Computed values

Formula  Case  Method  Remark  Solute contribution to the specific grain boundary resistance [fΩ m²]  RA [fΩ m²]  Electron reflection coefficient R (mean) [%]  Landauer–Büttiker conductance per unit area [×10¹⁵ S/m²]
Al at the Σ27 (115)[1-10] symmetric tilt grain boundary in fcc Cu  occupying Cu lattice sites, 1.0 solutes per nm²  r2SCAN + Landauer transport  this method missed its lab check on pure metals' clean boundaries; may depend on the cell's size; may not be converged; the boundary changed form in its last relaxation  0.012  0.134  13.1  0.9811
H solute at a symmetric Σ11 (113)/[1-10] tilt boundary in BCC Mo  interstitial site, solute coverage 1.01 atoms/nm²  PBEsol + Landauer transport  the same calculation in r2SCAN missed its lab check on pure metals' clean boundaries; may not be converged  -0.011  0.805  50.4  0.6254
H at the Σ7 (21-30)[0001] symmetric tilt grain boundary in hcp Ru  interstitial, 3.28 solute atoms per nm²  LAK + Landauer transport  the same calculation in r2SCAN missed its lab check on pure metals' clean boundaries  0.015  0.595  46.6  0.7830
NiAl (CsCl prototype) with Al replaced by Cl at the Σ5 [001](310) STGB  GB solute coverage = 3.86 atoms nm⁻²  PBEsol + Landauer transport  the same calculation in r2SCAN missed its lab check on pure metals' clean boundaries; the solute changed the boundary's structure; may not be converged  0.861  1.42  58.7  0.4146
RuAl (CsCl structure) Σ3 (112)[1-10] STGB containing Mg substituted for Ru  GB solute coverage = 1.15 atoms nm⁻²  LAK + Landauer transport  the same calculation in r2SCAN missed its lab check on pure metals' clean boundaries; may not be converged  0.245  0.942  56.2  0.5969